{"formula": "Mo3N", "sg": "R-3c", "xc": "HSE", "heat of formation [eV/atom]": -0.15}
{"formula": "Al3InSe8", "sg": "Cm", "xc": "PBEsol+D3(BJ)", "remark": "doubtful: it includes the strain energy of another functional's geometry", "heat of formation [eV/atom]": -0.56}
{"formula": "BaSF6", "sg": "C2", "xc": "GGA-PBEsol", "heat of formation [eV/atom]": -2.46}
{"formula": "PbCd3SeTe3", "sg": "Pmm2", "xc": "r²SCAN", "heat of formation [eV/atom]": -0.52}